At the r2SCAN+rVV10 level, Ba2SrSnO(011) [Imma, orthorhombic] (a half-occupied layer of O termination above 2 Ba) shows a tensile surface stress averaged over directions of 0.0 N/m.
According to r2SCAN+rVV10 with HSE06 band edges, Y on W's site in 2H-WS2 [P63/mmc] (in the growth that favours it most) (remark: further charges may be stable) has a formation energy with Fermi level at valence band top (charge +1) of 4.68 eV, a formation energy with Fermi level at valence band top (charge 0) of 3.96 eV and a formation energy with Fermi level at valence band top (charge -1) of 4.08 eV.
At the r2SCAN with HSE06 band edges level, an aluminum atom occupying a silicon lattice site in CdSiP2 [I-42d, tetragonal] (under the most favorable growth conditions for the defect) (remark: further charges may be stable) shows a formation energy with Fermi level at valence band top (charge +1) of 1.06 eV and a formation energy with Fermi level at valence band top (charge -1) of 1.24 eV.
According to r2SCAN with HSE06 band edges, interstitial Bi in Bi2WO6 [Pca21] (remark: further charges may be stable) has a transition level above valence band (+5/+3) of 1.22 eV, a transition level below conduction band (+5/+3) of 2.14 eV, a transition level above valence band (+3/+1) of 2.62 eV and a transition level below conduction band (+3/+1) of 0.73 eV.
According to r2SCAN+rVV10 with HSE06 band edges, a terbium atom occupying a silver lattice site in AgIn5Se8 [P-42m, tetragonal] (remark: further charges may be stable; 4f levels left out) has a transition level above valence band (+2/+1) of 1.12 eV, a transition level below conduction band (+2/+1) of 0.06 eV, a transition level above valence band (+1/0) of 1.17 eV and a transition level below conduction band (+1/0) of 0.02 eV.
According to r2SCAN with HSE06 band edges, a gallium-on-niobium antisite defect in Ba2GaNbO6 [Fm-3m, cubic] (remark: further charges may be stable) has a zero phonon line (electron capture at charge -1) of 3.66 eV, a relaxation energy (electron capture at charge -1) of 0.83 eV, a mean phonon energy (electron capture at charge -1) of 50 meV, a lower bound on the Huang Rhys factor (electron capture at charge -1) of 16.5, a classical barrier to nonradiative capture (electron capture at charge -1) of 2.42 eV and an emission peak if radiative (electron capture at charge -1) of 2.83 eV.
According to r²SCAN, Cd3ZnS4(100) [P-43m, cubic] (a half-occupied layer of Cd termination above 2 S, from the bulk band edges) has an electron affinity of 4.0 eV.
At the r2SCAN with HSE06 band edges level, a beryllium atom occupying a boron lattice site in dolomite-type MgSn(BO3)2 shows a unpaired electrons (charge +2) of 1, a unpaired electrons (charge +1) of 0.00, a unpaired electrons (charge 0) of 1 and a unpaired electrons (charge -1) of 0.00.
According to r2SCAN+rVV10, a random alloy of AgInTe0.75S1.25 [I-42d] has a volume of 27 Å³ per atom.
According to r²SCAN, Sc4RhPt2Zn(01-12) [R-3m, rhombohedral] (a half-occupied layer of Pt termination above 2 Sc) has an outer atoms move out from slab middle (Pt) of -0.42 Å.
According to r²SCAN, a dilute Bi solute in alpha-Ta (remark: it replaces Ta) has a heat of solution from its element of 0.66 eV, a heat of solution at saturation of 0.66 eV, a change of volume of 5.9 Å³ per solute atom and a strongest binding with a neighbouring vacancy of 0.53 eV.
At the r²SCAN level, the (001) surface of RuIr3O8 [Immm] (ending in 2 O over RuIr3O4) shows a tensile surface stress averaged over directions of 1.2 N/m.
At the r2SCAN with HSE06 band edges level, a tin atom occupying a bismuth lattice site in Bi2P4O13 [C2/c, monoclinic] (under the most favorable growth conditions for the defect) (remark: further charges may be stable) shows a formation energy with Fermi level at valence band top (charge +1) of -1.25 eV, a formation energy with Fermi level at valence band top (charge 0) of 1.56 eV and a formation energy with Fermi level at valence band top (charge -1) of 4.26 eV.
At the r2SCAN+U level, FeSnF4(001) [P-1, triclinic] (Sn termination above 2 F) shows a tensile surface stress averaged over directions of -0.3 N/m.
According to r2SCAN+rVV10, a self-trapped hole in α-GeTe [R3m, rhombohedral] (remark: no self-trapped carrier was found) has a trapping energy of 0.00 eV.
According to HSE, MgAgAs-type ErAuSn(311) (a half-occupied layer of Au termination above Er, from the bulk band edges) (remark: 4f levels left out) has an electron affinity of 2.9 eV.
According to r2SCAN with HSE06 band edges, a gold-on-zinc antisite defect in ZnAu2F8 [P21/c, monoclinic] has a unpaired electrons (charge +1) of 2, a unpaired electrons (charge 0) of 1 and a unpaired electrons (charge -1) of 0.00.
According to r²SCAN, Cl migration by the vacancy mechanism in Y3Al5O12 [Ia-3d] (garnet, on O's site, paired with a vacancy of O, charge +3) has a migration barrier (in all three dimensions) of 2.31 eV and a top of the highest hop in which the guest moves of 1.82 eV.
At the r2SCAN+rVV10 with HSE06 band edges level, a fluorine atom occupying a sulfur lattice site in β-GaS shows a unpaired electrons (charge +1) of 0.00, a unpaired electrons (charge 0) of 1 and a unpaired electrons (charge -1) of 0.00.
At the HSE level, the complex formed by a magnesium atom occupying a hafnium lattice site and a zirconium atom occupying a hafnium lattice site in o-HfO2 [Pca21, orthorhombic] (remark: the host may rearrange around Mg_Hf–Zr_Hf(+1); the host may rearrange around Mg_Hf(+1)) shows a binding energy (positive if they attract) (Mg_Hf(+1) + Zr_Hf(0) → Mg_Hf–Zr_Hf(+1)) of 0.48 eV.
According to r2SCAN with HSE06 band edges, a chlorine atom occupying an oxygen lattice site in TiGeO4 [Cmmm, orthorhombic] (Wyck. 4h, x/a = 0.2, y/b = 0, z/c = 0.5) (remark: further charges may be stable) has a unpaired electrons (charge +1) of 0.00 and a unpaired electrons (charge 0) of 1.
According to r2SCAN with HSE06 band edges, an oxygen vacancy defect in Ba3Lu4O9 [R3, rhombohedral] (Wyckoff site 9b, x = 0.0, y = 0.54, z = 0.58) (remark: further charges may be stable) has a unpaired electrons (charge +2) of 0.00, a unpaired electrons (charge +1) of 1 and a unpaired electrons (charge 0) of 0.00.
At the r2SCAN+rVV10 with HSE06 band edges level, a silicon-on-aluminum antisite defect in Al2SiTe [I-42d, tetragonal] shows a transition level above valence band (+1/-1) of 1.26 eV and a transition level below conduction band (+1/-1) of 0.32 eV.
According to r²SCAN, beta-Si3N4 [P63/m, hexagonal] has a nearest neighbours (Si–N) of 1.73 Å.